Crystal; Symmetry; System; Functional; Remark; Result
V_O–2F complex near the Al2O3/cation-terminated In0.5Ga0.5As(001) interface; -; 0.1 Å from interface 1 into the In0.5Ga0.5As, whose upper (001) face is cation-terminated and abuts Al2O3; hybrid DFT (HSE06); "one site in one model; one charge is only metastable; a nearby site is lower; a lower state of another sort isn't counted; this method missed its lab check"; E(0/-2) − EV, with EV of In0.5Ga0.5As 1.05 eV
Ga2O3; R-3c; corundum prototype, Strukturbericht D5_1; DFT (r2SCAN); -; "Bader charge of Ga on the site beside 6 O 1.98 e; Bader charge of O on the site beside 4 Ga -1.32 e"
RhSi; Pnma; substitutional Zn impurity at the Si site; RPBE on r2SCAN geometries; not checked against measurements; Zn impurity formation energy, referenced to bulk Zn and bulk Si 1.39 eV
alpha-Al2O3; -; Si–N complex (Si_Al–N_O), q = +1, S = 1/2, approximately C1 symmetry; PBEsol on HSE06 geometries; -; "total net spin on aluminum atoms 0.03 electrons; total net spin on nitrogen atoms 0.73 electrons; total net spin on oxygen atoms 0.24 electrons; total net spin on silicon atoms 0.00 electrons"
an O vacancy near the interface of amorphous Y2O3 on amorphous SiO2; -; 3.0 Å into the amorphous SiO2 from interface 1, at a site bonded to 2 Si; HISS; "one site in one model; a nearby site is lower; a lower state of another sort isn't counted; includes a wider rearrangement of the stack; not converged with the cell's size; the same calculation in HSE06 missed its lab check"; effective correlation energy U for defect charge q = +1 -2.73 eV
the reaction AlCl3* → AlCl2* + Cl* on Ni(111); -; -; harmonic transition-state theory on r2SCAN+rVV10//rev-vdW-DF2; "the same calculation in rev-vdW-DF2 missed its lab check on barriers; it probably has a faster way to split; DFT didn't follow the whole path"; "log10 kf(200 °C) in s⁻¹ 12.2; log10 kf(300 °C) in s⁻¹ 12.2; log10 kf(400 °C) in s⁻¹ 12.2; log10 of the reverse reaction rate per site in s⁻¹ at unit coverages and 300 °C 10.3; common logarithm of the reaction probability per molecule striking the surface from the gas at 300 °C 0.0"
ordered Mg0.125Zn0.875Se; F-43m; substitutional Sb impurity at the Se site, ordered-alloy host, Wyckoff position 16e, coordinated by 4 Zn atoms (mean bond length 2.47 Å); DFT (r2SCAN); the spin is unsure; "unpaired-spin count for q = +1 2; unpaired-spin count for q = 0 1; unpaired-spin count for q = -1 0.0; Sb local moment for q = +1 (PAW sphere) 0.44 Bohr magnetons"
single Al adatom at an Ta-substituted B-type step of Al(111), with every second edge atom replaced by Ta; -; -; transition-state theory on PBEsol with r2SCAN+rVV10's prefactor; "the same calculation in r2SCAN+rVV10 missed its lab check on barriers; the added element's arrangement is assumed; the prefactor is assumed, and may be tenfold off"; "hopping rate per path along the step edge, at its foot, at 25 °C 15000 s⁻¹; hopping rate per path along the step edge, at its foot, at 100 °C 680000 s⁻¹; hopping rate per path along the step edge, at its foot, at 250 °C 5.3e+07 s⁻¹; hopping rate per path along the step edge, at its foot, at 400 °C 5.9e+08 s⁻¹"
OH⁻ attack on the Si-C bond of SiH-CH2 at one corner of cage Si4(CH2)6, the remaining corners capped with H, in water (cluster model of SiC); -; explicit solvation by 3 extra waters, 1 molar etchant, direct channel, not via an adduct; ωB97M-V/SMD//B3LYP-D4; this method missed its lab check; "G(reactant complex) − G(separated reactants) at 25 °C 33.7 kJ mol⁻¹; Gibbs energy of the first transition state relative to the separated reactants (Si-O forms and Si-C breaks, 25 °C) 131.2 kJ/mol; intermediate free energy referenced to the free reactants (bond broken, entering group bonded to the centre, 25 °C) 116.1 kJ mol⁻¹; free energy of the hydrogen-transfer transition state TS2 with respect to the isolated reactants at 25 °C 118.1 kJ mol⁻¹; free energy of the product complex with respect to the isolated reactants at 25 °C -64.2 kJ mol⁻¹"
tetragonal (P4mm) BaTiO3(001) sandwiched between short-circuited Pt(001) electrodes; -; 17 cation planes thick, ending in BaO, fcc Pt strained to fit the film, abrupt single-domain model, with Ca in place of all the outermost cations at its top interface, polarized away from the top interface, reached by spontaneous reversal from the opposite polarity; PBEsol on r2SCAN+rVV10 geometries; the same calculation in HSE06 missed its lab check; "electron barrier height for polarization directed away from the interface 0.77 eV; electron barrier Φe at the interface with positive bound polarization charge 0.96 eV; hole SBH at the interface on the tail side of the polarization vector 1.06 eV; p-type SBH (polarization into the interface) 0.87 eV"
elementary step NH3* + F* → NH2* + HF* on Ir(100); -; -; harmonic transition-state theory on rev-vdW-DF2; "this method missed its lab check on barriers; a lower minimum lies just before the saddle"; "log10 of the forward rate constant in site⁻¹ s⁻¹ at 200 °C and unit coverages 4.5; log10 of the forward rate constant in site⁻¹ s⁻¹ at 300 °C and unit coverages 5.8; log10 of the forward rate constant in site⁻¹ s⁻¹ at 400 °C and unit coverages 6.7"
amorphous indium gallium zinc oxide with an atomic ratio of In:Ga:Zn = 5:1:6; -; "In atom (bonded to 5 O; 3.42 Å from the defect) at an O vacancy with one H 2.7 Å away (charge -1; as H on metal; the missing O was bonded to 2 In and 2 Zn; the metals nearest to the vacant site are In at 1.7 Å, Zn at 1.9 Å, In at 2.0 Å, Zn at 2.7 Å and Ga at 3.6 Å)"; DFT (r2SCAN); "not checked against measurements; a learned potential made the glass; it may ionize in a larger cell; metals trap two of the electrons, and in HSE06 such forms are almost never as stable as charge +1; without the cell's charged background, about 0.2 eV higher per unit of positive charge; with the core hole its sign may differ"; "initial-state contribution to the In 1s binding energy shift from the average over In atoms in the defect-free film 0.33 eV; In 1s binding energy shift without final-state effects, relative to the same atom in the absence of the defect 0.02 eV"
α-cristobalite SiO2(101) with 4.9 single silanols per nm²; -; band of the bend of OH bonded to Ga (2 modes per cell) at the reacting site before the step Ga-O-H* + HfCl4 → Ga-O-HfCl3* + HCl (earlier: GaMe3 binds at O-H and loses Me as CH4, then H2O replaces the grafted group's Me with OH, releasing CH4 (twice)), 1.6 nm² cell; rev-vdW-DF2; not checked against measurements; surface-normal component of the infrared intensity per cell 15 km/mol
Ge(100)-(2×1):H, one H per surface dimer atom; -; reaction Ge-H* + SiH2Cl2 → Ge-SiH2Cl* + HCl (ligand exchange on a hydrogen-ended surface), 1.28 nm² slab cell; HSE06-D3(BJ)//r2SCAN+rVV10; not checked against measurements; "activation barrier from the adsorbed state 1.69 eV; ΔE‡ measured from the infinitely separated reactants 1.25 eV; energy barrier of the reverse surface reaction, from adsorbed products 1.19 eV; overall activation energy, largest rise from any state to a later one, with desorption included 1.69 eV"
CdTe; F-43m; H interstitial at the Cd-core 30° Shockley partial dislocation, Burgers vector 1/6⟨112⟩, line along ⟨110⟩, glide plane (111), core structure: glide set, unreconstructed, one defect per 18.5 Å of line; HSE06 on r2SCAN geometries; "the same calculation in r2SCAN missed its lab check in Si; includes the potential of a charged line, which depends on the cell"; "defect–dislocation interaction energy, attraction counted as positive, Fermi energy 0.38 eV above the valence band edge -0.06 eV; defect–dislocation interaction energy, attraction counted as positive, Fermi energy 1.46 eV above the valence band edge 1.72 eV"
zircon-type ZrSiO4; -; N interstitial; r2SCAN with HSE06 band edges; "a lower state may be missing; such peaks were too low in GaN"; luminescence peak if a centre of charge 0 captures an electron radiatively 1.88 eV
zinc-blende GaP; F-43m; Sn migration by the vacancy mechanism, path: the lowest for long-range travel, on Ga's site, paired with a vacancy of Ga, charge -2; DFT (r2SCAN); "a rival form or path lies close; not checked against measurements"; "volume of migration, defined as +∂Em/∂p 1.0 Å^3; biaxial strain sensitivity of the activation energy for migration, (001) plane, tension positive, signed minimum over orientations -72 meV/%; rate of change of the diffusion barrier with equibiaxial tensile strain in the (001) plane, highest value over orientations 89 meV/%; minimum strain derivative of the migration barrier over orientations, uniaxial stress along [110] (tensile strain positive) -37 meV/%; largest (most positive) strain coefficient of the migration energy among orientations, under uniaxial tension along [110] 62 meV/%"
4H-SiC; P63mc; Be on Si's site next to O on C's site, 4H polytype, charge 0, on the C site with 4 Si at 1.88 to 1.90 Å and the Si site with 4 C at 1.88 to 1.89 Å, atom: Si with 3 C at 1.85 to 1.86 Å and 1 O at 1.86 Å, 1.9 Å from the defect; PBEsol ΔSCF on r2SCAN geometries; "such values missed their lab check; the frozen core may make Si's shifts 10 to 20% too large"; "Si 2p XPS chemical shift vs. the equivalent site in the defect-free crystal 1.05 eV; ΔEB(Si 2p) relative to the perfect-crystal Si site average 1.02 eV"
amorphous In-Ga oxide (In:Ga = 1:2); -; "Ga atom (bonded to 4 O; to 5 O without the defect; 3.25 Å from the defect) at an O vacancy (charge 0; the missing O was bonded to 1 In and 3 Ga; nearest metals Ga at 1.6 Å, Ga at 1.7 Å, Ga at 2.3 Å, In at 2.7 Å and Ga at 3.2 Å)"; HSE06 on r2SCAN geometries; "such values missed their lab check; a learned potential made the glass"; quadrupole interaction constant C_Q of the ⁷¹Ga nucleus -15.6 MHz
short-circuited capacitor of orthorhombic Pca2_1 Hf0.5Zr0.5O2(001) with NbN(001) electrodes; -; d = 8 cation planes, ordered cation sublattice, B1-phase NbN strained to be commensurate with the film, one domain, abrupt junctions, P referred to the cubic fluorite parent phase; LDA on r2SCAN+rVV10 geometries; "not checked against measurements; the electrode is strained by up to 6.6%; the film became distorted at an interface"; out-of-plane electric field E_film (negative if opposed to the polarization P) -6.1 MV/cm
V_N near the SiO2/Al0.25Ga0.75N interface on the polar faces of Al0.25Ga0.75N; -; 5.9 Å into the Al0.25Ga0.75N from interface 2 (N-face (000-1) Al0.25Ga0.75N against SiO2), site bonded to 2 Al + 2 Ga; hybrid DFT (HSE06); "one site in one model; not converged with the cell's size; an unsure charge correction; this method missed its lab check"; "E(+3/+1) − EV, with EV of Al0.25Ga0.75N 1.09 eV; trap level (+3/+1) below EC of Al0.25Ga0.75N 2.63 eV; +3/+1 trap level above the valence band edge of amorphous SiO2 2.05 eV; Ec − E(+3/+1), amorphous SiO2 5.42 eV"
gas-phase dissociation TiCp(OMe) → TiCp + OCH3; -; -; CCSD(T)//ωB97X-D3(BJ); "not checked against measurements; a ground state's spin is unsure"; 0 K bond dissociation energy 5.19 eV
reaction W((CH3)3CN)2(N(CH3)2)2(g) + 3 SiH2Cl2(g) → WSi2(s) + 2 CH3C(CH2)CH3(g) + 2 CH3NCH2(g) + SiCl2(g) + 4 HCl(g) + 2 NH3(g); -; -; ωB97M(2) with measured sublimation enthalpies and rev-vdW-DF2's formation energy of the solid; the same calculation in ωB97M-V missed its lab check; ΔH(298 K) of reaction 6.11 eV
aqueous oxidation of the Si-Sb bond of SiH2(OH)-SbH2 (a cluster model of antimony-doped silicon) by peracetic acid with HF; -; extra explicit H2O: 3, etchant: 1 M and preassociated, oxidation: single-step; r2SCAN-D4/SMD//B3LYP-D4; this method missed its lab check; "G(reactant complex) − G(separated reactants) at 25 °C 16.8 kJ mol⁻¹; relative Gibbs energy of the TS referenced to separated reactants (Si-O forms, Sb-O forms, Si-Sb breaks, O-O breaks, 5 H transfers, 25 °C) 57.4 kJ mol⁻¹; free energy of the product complex with respect to the isolated reactants at 25 °C -422.8 kJ mol⁻¹"
bond scission in CHCCHCHC* to give CHCCH* and CHC* on the N-terminated ε-TaN(10-11) slab; -; -; r2SCAN+rVV10//rev-vdW-DF2; "the same calculation in rev-vdW-DF2 missed its lab check; the barrier may be far too high, as the path may not begin at the reactant's lowest pose"; forward barrier Ea,fwd, referenced to the adsorbed reactant 1.05 eV
hydroxylated m-ZrO2(-111) at a bridging OH coverage of 4.5 nm⁻²; -; O atom (bonded to C, and to Zr of the surface) of intact adsorbed tricarbonyl(1,3-cyclohexadiene)ruthenium, coverage = 0.75/nm2; PBEsol ΔSCF on r2SCAN+rVV10 geometries; not checked against measurements; core-level O 1s binding-energy shift (relative to O bonded to C in gaseous Ru(chd)(CO)3) -0.55 eV
In_As close to the HfO2–InAs(001) interface, InAs In-terminated; -; 8.2 Å deep in InAs, measured from interface 1 (upper cation-terminated (001) face of InAs against HfO2), 4 In neighbours; hybrid DFT (HSE06); "one site in one model; one charge is only metastable; this method missed its lab check"; "-1/-2 trap level above the valence band edge of amorphous HfO2 3.44 eV; Ec − E(-1/-2), amorphous HfO2 2.12 eV"
Ge (Fd-3m) with Be on 0.781% of the Ge sites (3.4×10²⁰ cm⁻³); -; periodic array of neutral dopants, at the undoped r2SCAN lattice, no spin-orbit coupling, conduction band edge taken at L; TASK on r2SCAN geometries; the same calculation in HSE06 missed its lab check; "increase in the optical gap ΔEg,opt (undoped host, equal hole density in jellium) 0.668 eV; optical effective mass for the same hole doping modelled by a uniform neutralising background instead of dopants 0.268 m0; unscreened ħω_p (undoped host, same hole concentration in jellium) 1.87 eV"
slab of hexagonal wurtzite Al0.86B0.14N(0001) in contact on both sides with the W-terminated surface of short-circuited WN(0001) electrodes; -; 8 cation layers, chemically ordered alloy with zigzag chains of the minority cation, NiAs-structured WN strained to fit the film, single ferroelectric domain; PBEsol on r2SCAN+rVV10 geometries; "the same calculation in HSE06 missed its lab check; the electrode is strained by up to 5.5%; an interface reacted"; "electron barrier height for polarization directed away from the interface 1.84 eV; electron barrier Φe at the interface with positive bound polarization charge 2.12 eV; hole SBH at the interface on the tail side of the polarization vector 2.59 eV; p-type SBH (polarization into the interface) 2.31 eV"
HF-mediated Si–N bond cleavage in the SiF3-NHSiF3 cluster model of SiN_x in water; -; microsolvated by 3 extra waters, 1 mol/L etchant, associative route, not the most favorable path found; ωB97M-V/SMD//B3LYP-D4; "this method missed its lab check; ωB97M-V's Si-N barriers are far below those from measured etch rates"; Gibbs free energy barrier at 25 °C (largest rise from the reactants or any preceding minimum) 33.5 kJ mol⁻¹
zincblende GaAs; -; N–Ga complex (N_As–Ga_As), charge -2, Cs symmetry, atom: the defect's N, with 4 Ga as neighbours; DFT (r2SCAN); -; "highest local vibrational mode (LVM) frequency with only this atom allowed to move 468 cm⁻¹; middle principal Einstein frequency of the atom with the rest of the lattice held fixed 439 cm⁻¹; single-atom vibrational frequency in the softest direction with all other atoms frozen 399 cm⁻¹"
V_O with added N near the a-HfO2/a-SiO2 interface; -; at a depth of 1.2 Å in amorphous HfO2 from interface 1; HISS; "one site in one model; a metastable level in HSE06; the passivant doesn't stay bonded at the defect; a nearby site is lower; a lower state of another sort isn't counted; includes a wider rearrangement of the stack; an unsure charge correction; the same calculation in HSE06 missed its lab check"; +5/+4 trap level above the valence band edge of amorphous HfO2 2.30 eV